Calculations on B at the coincidence interface of Ir(111) with TiN(001) (one solute atom per 1.02 nm², matched at 16:11 surface cells, rotated by 4.3°, TiN strained by 3.6% and 0.3%) with r2SCAN meta-GGA (remark: this method missed its lab check; an idealized interface, with no sites tried inside the TiN) yield a Rice-Wang change in the work of separation per solute atom (negative if embrittling) (solute on the Ir fracture surface) of 1.10 eV and a change in the work of separation per area (solute on the Ir fracture surface) of 0.17 J/m². With RPBE, we obtain for Ni segregant at the coincidence interface between Ir(111) and β-Si3N4(0001) (interfacial solute density of one atom per 1.60 nm², 25:3 surface cells in coincidence at 30°, Si3N4 side strained by 3.2% and 3.2%) (remark: the same calculation in r2SCAN missed its lab check; an idealized interface, with no sites tried inside the Si3N4; the fracture surfaces are metastable; includes a transfer of charge that parted faces wouldn't have) a Rice-Wang change in the work of separation per solute atom (negative if embrittling) (solute on the Si3N4 fracture surface) of 1.09 eV. With r2SCAN meta-GGA, we obtain for In replacing Cu at the (112)[1-10] STGB in θ-CuAl2 (Γ = 1/0.83 atoms/nm²) (remark: not checked against measurements; a lower, rearranged form isn't counted; the fracture surfaces are metastable) a Rice-Wang change in the work of separation per solute atom (negative if embrittling) (solute at its most stable site on either fracture surface) of -1.73 eV, a change in the work of separation per area (solute at its most stable site on either fracture surface) of -0.33 J/m² and a free-surface segregation energy from a substitutional site in bulk CuAl2 (negative if bound) (solute at its most stable site on either fracture surface) of -2.29 eV. With r2SCAN meta-GGA, we obtain for Mo substituting for Si at the (131) twin boundary in C54 TiSi2 (one solute atom per 0.73 nm², with a the shortest axis and c the longest) (remark: not checked against measurements) a Rice-Wang change in the work of separation per solute atom (negative if embrittling) (solute left where the cleavage finds it) of 0.25 eV, a change in the work of separation per area (solute left where the cleavage finds it) of 0.05 J/m² and a free-surface segregation energy from a substitutional site in bulk TiSi2 (negative if bound) (solute left where the cleavage finds it) of -0.83 eV. With r2SCAN meta-GGA, we obtain for Cl substituting for Co at the coincidence interface of B20 CoSi(001) with Ti(0001) (A = 1.15 nm² per solute, coincidence lattice of 6:15 surface meshes, azimuthal rotation 0°, Ti strained by 3.4% and -0.5%) (remark: this method missed its lab check; an idealized interface, with no sites tried inside the Ti; the partner has distorted; r2SCAN probably overstates its magnetism; a lower, rearranged form isn't counted; the host has moments that may be an artifact; the interface was relaxed in a higher electronic state; the conductor would break within itself first) a Rice-Wang change in the work of separation per solute atom (negative if embrittling) (solute on the Ti fracture surface) of -3.36 eV and a change in the work of separation per area (solute on the Ti fracture surface) of -0.47 J/m². With RPBE, we obtain for As substituting for Si at the coincidence interface of tetragonal MoSi2(110) with TiN(001) (one solute atom per 1.06 nm², matched at 6:12 surface cells, rotated by 1.7°, TiN strained by 2.7% and -3.8%) (remark: the same calculation in r2SCAN missed its lab check; an idealized interface, with no sites tried inside the TiN) a Rice-Wang change in the work of separation per solute atom (negative if embrittling) (solute on the TiN fracture surface) of 1.09 eV. Calculations on Ru at the Σ5 (310)[001] symmetric tilt grain boundary in bcc W (one solute atom per 0.79 nm²) with DFT (PBEsol) (remark: only its sign in r2SCAN was checked against measurements) yield a Rice-Wang change in the work of separation per solute atom (negative if embrittling) (solute left where the cleavage finds it) of -0.44 eV. With DFT (PBEsol), we obtain for Ge at the coincidence interface of Rh(111) with β-Si3N4(0001) (one solute atom per 1.56 nm², matched at 25:3 surface cells, rotated by 30°, Si3N4 strained by 2% and 2%) (remark: the same calculation in r2SCAN missed its lab check; an idealized interface, with no sites tried inside the Si3N4; the fracture surfaces are metastable) a Rice-Wang change in the work of separation per solute atom (negative if embrittling) (solute on the Rh fracture surface) of -0.10 eV. With rev-vdW-DF2, we obtain for Zr at the coherent interface of Cu(111) with two sheets of h-BN (one solute atom per 0.66 nm², matched at 1:1 surface cells, rotated by 0°, BN strained by 0.7% and 0.7%) (remark: the same calculation in r2SCAN missed its lab check; an idealized interface, with no sites tried inside the BN) a Rice-Wang change in the work of separation per solute atom (negative if embrittling) (solute on the Cu fracture surface) of 0.24 eV. With DFT (PBEsol), we obtain for Mg at the coincidence interface of Cu(001) with TiN(001) (one solute atom per 0.83 nm², matched at 13:9 surface cells, rotated by 33.7°, TiN strained by 1.5% and 1.5%) (remark: the same calculation in r2SCAN missed its lab check; an idealized interface, with no sites tried inside the TiN) a Rice-Wang change in the work of separation per solute atom (negative if embrittling) (solute on the TiN fracture surface) of 1.78 eV. Calculations on S at the coincidence interface of Ir(111) with N-terminated wurtzite AlN(000-1) (one solute atom per 0.77 nm², matched at 4:3 surface cells, rotated by 30°, AlN strained by 1% and 1%) with DFT (PBEsol) (remark: the same calculation in r2SCAN missed its lab check; an idealized interface, with no sites tried inside the AlN; the fracture surfaces are metastable) yield a Rice-Wang change in the work of separation per solute atom (negative if embrittling) (solute on the Ir fracture surface) of -3.14 eV. With DFT (PBEsol), we obtain for calcium segregated at the Mo(001)∥TiN(001) coincidence interface (interfacial solute density of one atom per 0.79 nm², 8:9 surface cells in coincidence at 45°, TiN side strained by -0.7% and -0.7%) (remark: the same calculation in r2SCAN missed its lab check; an idealized interface, with no sites tried inside the TiN) a Rice-Wang change in the work of separation per solute atom (negative if embrittling) (solute on the TiN fracture surface) of 0.41 eV. With DFT (PBEsol), we obtain for Ge dopant at the coincident-lattice interphase boundary between Ru(0001) and body-centred cubic Ta(110) (A = 0.76 nm² per solute, coincidence lattice of 6:5 surface meshes, azimuthal rotation 19.5°, Ta strained by 0.2% and -1.8%) (remark: the same calculation in r2SCAN missed its lab check; an idealized interface, with no sites tried inside the Ta; the conductor would break within itself first) a Rice-Wang change in the work of separation per solute atom (negative if embrittling) (solute on the Ru fracture surface) of -1.18 eV. With DFT (PBEsol), we obtain for Si at the coincidence interface of Ir(111) with N-terminated WC-type TaN(0001) (one solute atom per 1.02 nm², matched at 16:13 surface cells, rotated by 13.9°, TaN strained by 2.7% and 2.7%) (remark: the same calculation in r2SCAN missed its lab check; an idealized interface, with no sites tried inside the TaN; the fracture surfaces are metastable) a Rice-Wang change in the work of separation per solute atom (negative if embrittling) (solute on the TaN fracture surface) of 0.38 eV. With DFT (PBEsol), we obtain for substitutional Si at an Al site of the coincidence interface joining Al-terminated θ-phase CuAl2(001) to Ta-terminated WC-structured TaN(0001) (interfacial solute density of one atom per 1.08 nm², 3:15 surface cells in coincidence at 15°, TaN side strained by 0.1% and -3.7%) (remark: the same calculation in r2SCAN missed its lab check; an idealized interface, with no sites tried inside the TaN; may depend strongly on the coverage; the conductor would break within itself first; the fracture surfaces are metastable) a Rice-Wang change in the work of separation per solute atom (negative if embrittling) (solute on the TaN fracture surface) of -0.30 eV. Calculations on H at the coincidence interface of Cu(111) with two sheets of 2H-MoS2 (interfacial solute density of one atom per 1.04 nm², 19:12 surface cells in coincidence at 6.6°, MoS2 side strained by -0.2% and -0.2%) with r²SCAN+rVV10 (remark: the same calculation in r2SCAN missed its lab check; an idealized interface, with no sites tried inside the MoS2; includes a transfer of charge that parted faces wouldn't have) yield a Rice-Wang change in the work of separation per solute atom (negative if embrittling) (solute on the MoS2 fracture surface) of 1.25 eV and a change in the work of separation per area (solute on the MoS2 fracture surface) of 0.19 J/m².